| Formula | Symmetry | System | Method | Remark | Result |
|---|---|---|---|---|---|
| PtPdTeSe3 | Pc | (001) biaxial strain, ε = +2% | optB88-vdW | doubtful: it relaxed to a cell whose proportions differ from the given one's by over 8% | volume 25 Å^3/atom |
| In3Ga3P5As | P3m1 | - | PBE0@PBE | - | calculated band gap E_g 1.4 eV |